First-principles data

orthorhombic ScZn4Ga2 (Cmmm) by r2SCAN → V_zz(Sc) 2.12 ×10²¹ V/m², (V_xx − V_yy)/V_zz at the Sc site 0.12, modulus of the scandium nuclear quadrupole coupling e²Qq/h 11.3 MHz, highest ν_NQR(Sc) 2.42 MHz, V_zz(Ga) -0.81 ×10²¹ V/m², (V_xx − V_yy)/V_zz at the Ga site 0.99
orthorhombic SrCaZnSi3 (Fmmm) by r2SCAN → V_zz(Sr) 0.92 ×10²¹ V/m², (V_xx − V_yy)/V_zz at the Sr site 0.81, modulus of the strontium nuclear quadrupole coupling e²Qq/h 6.80 MHz, highest ν_NQR(Sr) 1.07 MHz, V_zz(Ca) -0.71 ×10²¹ V/m², (V_xx − V_yy)/V_zz at the Ca site 0.15